First-principles data

formula & symmetry & case & functional & remark & result \\
\hline
ordered zinc blende InGaAs$_2$ & - & Cl$_{i}$ migration, q = -1 & r2SCAN & The lowest form's or the saddle's largest moves, in the smaller cell and then in HSE06, add up to over 0.8 Å, so HSE06's value is less sure; not checked against measurements & migration barrier (within the (0 0 1) plane) 0.49 eV \\
Ho$_6$Ni$_2$Sn(011) & Immm & terminated by Sn over Ho and, on the other side, terminated by Ho over Ni & r2SCAN & - & mean surface energy 1.19 J/m²; mean tensile surface stress averaged over directions 1.1 N/m \\
BiGaIr2S6 & P21/m & - & r2SCAN with HSE06 band edges & only lower bounds & p type limit above valence band -0.10 eV; n type limit below conduction band 0.28 eV \\
Ba$_3$CaRu$_2$O$_9$(01$\bar{1}$1) & P$\bar{3}$m1 & terminated by Ba (out of Ba$_3$O) over O, from the bulk band edges & HSE06 & - & electron affinity 1.83 eV \\
CrAl$_2$(001) & Pnma & terminated by half a plane of Cr over Al & r2SCAN & - & work function 3.75 eV \\
2H-tungsten(IV) selenide & - & O–Ta defect pair (O$_{Se}$–Ta$_{W}$) & HSE06 & - & binding energy (positive if they attract) (O_Se(0) + Ta_W(-1) + h⁺ → O_Se–Ta_W(0)) 0.40 eV; binding energy (positive if they attract) (O_Se(0) + Ta_W(-1) → O_Se–Ta_W(-1)) 0.25 eV \\
ε-bismuth sesquioxide & - & - & r2SCAN & - & nearest neighbours (Bi–O) 2.09 Å \\
Sr2TaN3 & C2/c & C on N's site, site 4e at 0 0.58 0.25 & r2SCAN with HSE06 band edges & further charges may be stable & zero phonon line (electron capture at charge 0) 2.61 eV; relaxation energy (electron capture at charge 0) 0.38 eV; mean phonon energy (electron capture at charge 0) 66 meV; lower bound on the Huang Rhys factor (electron capture at charge 0) 5.7; classical barrier to nonradiative capture (electron capture at charge 0) 3.33 eV; emission peak if radiative (electron capture at charge 0) 2.24 eV \\
V$_2$W$_5$(31$\bar{1}$) & C2/m & terminated by V$_2$W$_5$ over V$_2$W$_5$ & r2SCAN & - & outer atoms move out from slab middle (W) -0.05 Å; outer atoms move out from slab middle (V) -0.07 Å \\
CaFe$_2$O(BO$_3$)$_2$(0001) & R32 & terminated by half a plane of Ca over O$_3$B & r2SCAN+U & - & filled surface states above valence top 0.20 eV; tensile surface stress averaged over directions -0.8 N/m \\
CuHgSeBr & Pmma & H in an interstitial position (H$_{i}$) & HSE06 & - & transition level above valence band (+1/0) 0.64 eV; transition level below conduction band (+1/0) 1.17 eV; transition level above valence band (0/-1) 1.12 eV; transition level below conduction band (0/-1) 0.70 eV \\
CaAl2Te4 & P4/nbm & Ca on Al's site, site 2d at 0.75 0.25 0.5, in the growth that favours it most & r2SCAN+rVV10 with HSE06 band edges & further charges may be stable & formation energy with Fermi level in mid gap 1.19 eV \\
MgMoN$_2$(0001) & P6$_3$/mmc & terminated by half a plane of Mg over N & r2SCAN & - & outer atoms move out from slab middle (Mg) -0.23 Å \\
DyMoO4Cl & C2/m & Cl migration by the vacancy mechanism, charge: -1, path: the easiest & HSE06 on a learned potential's paths & - & migration barrier 1.14 eV \\
BaMgO$_2$ & Cmcm & Ba antisite on the Mg site (Ba$_{Mg}$) & DD-RSH-CAM & - & transition level above valence band (+1/0) 1.85 eV; transition level below conduction band (+1/0) 4.38 eV \\
Ba$_2$TiS$_4$ & Pnma & Ho at the Ba position (Ho$_{Ba}$), Wyckoff position 4c at (0.02, 0.25, 0.17), growth conditions giving the defect its lowest formation energy & r2SCAN+rVV10 with HSE06 band edges & further charges may be stable & formation energy with Fermi level in mid gap 0.93 eV \\
Si (elemental silicon) & - & Ga–Sn defect pair (Ga$_{Si}$–Sn$_{Si}$) & r2SCAN & - & binding energy (positive if they attract) (Ga_Si(-1) + Sn_Si(0) → Ga_Si–Sn_Si(-1)) -0.03 eV \\
Sn2SiS4 & P21/c & (010) surface, ending in S over S and S & r2SCAN+rVV10 & - & outer atoms move out from slab middle (S) 0.01 Å \\
Co$_2$Al$_5$ & P6$_3$/mmc & neutral Co vacancy (V$_{Co}$), 2c position, (x, y, z) = (1/3, 2/3, 0.25), cobalt-rich regime & r2SCAN & - & unrelaxed formation energy 1.60 eV; change of net moment 0.0 μB \\
LiPrO$_2$ & P2$_1$/c & Zr at the Pr position (Zr$_{Pr}$), at the chemical potential limit most favorable to the defect & r2SCAN with HSE06 band edges & further charges may be stable & formation energy with Fermi level in mid gap -0.40 eV \\
Cs$_4$TlSbCl$_{12}$(112) & I4$_1$/amd & terminated by Cs$_2$Cl$_6$ over TlSb, from the bulk band edges & HSE06 & - & electron affinity 5.06 eV \\
kesterite Ag2ZnGeS4 & I-4, no. 82 & Ge-site Sb, under the most favorable growth conditions for the defect & r2SCAN with HSE06 band edges & - & formation energy with Fermi level in mid gap 0.84 eV \\
PtP2S6 & C2 & O on S's site, site 4c at 0.24 -0.0 0.76 & r2SCAN+rVV10 with HSE06 band edges & - & transition level above valence band (0/-1) 1.49 eV; transition level below conduction band (0/-1) 0.42 eV \\
Ba$_4$PtTi$_2$O$_{10}$ & Cmce & Al at the Ti position (Al$_{Ti}$) & r2SCAN with HSE06 band edges & - & transition level above valence band (0/-1) 0.81 eV; transition level below conduction band (0/-1) 2.90 eV \\